amorphous InGaZnO4, O atom (bonded to 2 In and 1 Ga; 3.49 Å from the defect) at an O vacancy (charge +2; the missing O was bonded to 2 In and 2 Zn; nearest metals Zn at 2.1 Å, In at 2.3 Å, In at 2.4 Å, Zn at 2.6 Å and Ga at 3.2 Å) | DFT-r2SCAN (remark: not checked against measurements; a learned potential made the glass; without the cell's charged background, about 0.2 eV higher per unit of positive charge; with the core hole its sign may differ) | initial-state oxygen 1s core-electron binding energy minus its mean value in the film without defects -0.19 eV | ΔEB(O 1s, initial state) with respect to the same site in the defect-free cell 0.30 eV